* R-3c Ba3W2O9(01-12) on Pm-3m BaSnO3(110): r²SCAN+rVV10 ideal work of separation (W_sep) 1.19 J/m^2, shortest distance across the interface 2.20 Å, interfacial dipole energy -0.448 eV
* Sb2TeSe2(0001) covered by K2S3(110): r²SCAN+rVV10 ideal work of separation (W_sep) 0.220 J/m^2, shortest distance across the interface 3.45 Å
* Cu2MgSiSe4(010) on CuPN2(110): r²SCAN+rVV10 with HSE06 band edges valence band discontinuity ΔE_v (positive if higher in Cu2MgSiSe4) 0.467 eV, conduction band discontinuity ΔE_c (positive if higher in Cu2MgSiSe4) -0.705 eV
* Ir(111) on YVO4(110) (zircon structure): r²SCAN+rVV10 with HSE06 band edges Schottky barrier Φ_n 0.718 eV
* Ga2SiTa5 [I4/mcm, No. 140]: r²SCAN+rVV10 work of adhesion to the MgO(001) surface from r2SCAN with the rVV10 van der Waals correction 1.17 J/m^2, r2SCAN+rVV10 wetting ratio with MgO(001) 0.19
* film of Pd(111) on LaAlO3(11−20): r²SCAN+rVV10 separation between the metal and substrate slabs 1.90 Å
* P6/mmm YSi2(10-10) on F-43m BAs(110): r²SCAN+rVV10 (remark: this method failed a lab check: work of separation) ideal work of separation (W_sep) 1.29 J/m^2
* Cu2GeSe3(010) covered by NbRu(110): r²SCAN+rVV10 shortest distance across the interface 2.44 Å, interfacial dipole energy -0.205 eV